DFT results

* LaNRhSi (P4/nmm, no. 129): DFT-LDA density of states within about 0.2 eV of the Fermi level 0.373 states/eV per atom
* LaZr8(001) (I4/mmm, no. 139), 9.0-Å-thick slab: GGA-PBEsol (remark: doubtful) density of states within about 0.2 eV of the Fermi level 1.741 states/eV per atom
* GePdTi(11-20) (P-6m2, no. 187), 10.6-Å-thick slab: GGA-PBEsol density of states within about 0.2 eV of the Fermi level 0.745 states/eV per atom
* PdPt4Zn5 (P4/mmm, no. 123): r²SCAN density of states within about 0.2 eV of the Fermi level 0.211 states/eV per atom
* PtTeY2, thin film exposing the (11-20) face, ≈12-Å-thick layer, indices in the ordered crystal's lattice basis: vdW-DF-C09 (remark: doubtful: the average over energy may be far from the value at the Fermi level itself, and can even change the other way) density of states within about 0.2 eV of the Fermi level 0.380 states/eV per atom
* PdSiTi(10-10) (P-62m, no. 189), 14.7-Å-thick slab: r2SCAN+SOC density of states within about 0.2 eV of the Fermi level 0.714 states/eV per atom
* C4MoNb2Ti(100) (I-4m2, no. 119), 4.4-Å-thick slab: GGA-PBEsol (remark: doubtful) density of states within about 0.2 eV of the Fermi level 0.368 states/eV per atom
* AsNb2Ni(010) (P21/m, no. 11), 7.2-Å-thick slab: r²SCAN density of states within about 0.2 eV of the Fermi level 0.838 states/eV per atom
* Ag5CaLa4 (P4/mmm, no. 123): BLYP density of states within about 0.2 eV of the Fermi level 1.026 states/eV per atom
* As2In5Sb3(11-20) (R-3m, no. 166), 6.1-Å-thick slab: HISS density of states within about 0.2 eV of the Fermi level 0.408 states/eV per atom
* BaGe2Sn2(100) (I4/mmm, no. 139), 9.8-Å-thick slab: DFT-LDA (remark: doubtful) density of states within about 0.2 eV of the Fermi level 0.455 states/eV per atom
* Fe2Ge(001) (I4/mmm, no. 139), 11.6-Å-thick slab: GGA-PBEsol density of states within about 0.2 eV of the Fermi level 0.894 states/eV per atom, spin polarisation near the Fermi level -50.36 %, largest spin moment on one atom 2.343 μB
* LaNb2O6 (C2/m, no. 12): HSE density of states within about 0.2 eV of the Fermi level 0.066 states/eV per atom
* BiSc5 (Cmmm, no. 65): GGA-PBEsol density of states within about 0.2 eV of the Fermi level 1.557 states/eV per atom
* Ti4MoIr3 (I4/mmm), (100) surface, 6.6 Å film: r²SCAN density of states within about 0.2 eV of the Fermi level 0.745 states/eV per atom
* InMgRh2 (Fm-3m, no. 225): r²SCAN density of states within about 0.2 eV of the Fermi level 0.318 states/eV per atom, mean Fermi velocity 7.339 10⁵ m/s
* CmPd3(111) (Pm-3m, no. 221), 9.4-Å-thick slab: r²SCAN (remark: not the ground state) density of states within about 0.2 eV of the Fermi level 0.324 states/eV per atom, spin polarisation near the Fermi level 22.27 %, largest spin moment on one atom 6.588 μB
* AsPd4 (P-421c, no. 114): GGA-PBEsol density of states within about 0.2 eV of the Fermi level 0.579 states/eV per atom
* AsCoNi(110) (F-43m, no. 216), 3.8-Å-thick slab: DFT-LDA density of states within about 0.2 eV of the Fermi level 1.093 states/eV per atom
* Ni4Pd3Pt (I4/mmm, no. 139): r²SCAN density of states within about 0.2 eV of the Fermi level 1.195 states/eV per atom, spin polarisation near the Fermi level -75.97 %, largest spin moment on one atom 0.948 μB
* Sc2AsS (R-3m): optB86b-vdW density of states within about 0.2 eV of the Fermi level 0.398 states/eV per atom, mean Fermi velocity 5.887 10⁵ m/s
* ZrCuGa (P-6m2), (11-20) surface, 4.1 Å film: HISS density of states within about 0.2 eV of the Fermi level 0.811 states/eV per atom
* SrIr2Si2, (100) film, about 8 Å thick (on the ordered crystal's own axes), with Ni for the outermost Ir: r²SCAN density of states within about 0.2 eV of the Fermi level 0.624 states/eV per atom
* ZrCoGa (P-62m): GGA-PBEsol density of states within about 0.2 eV of the Fermi level 0.693 states/eV per atom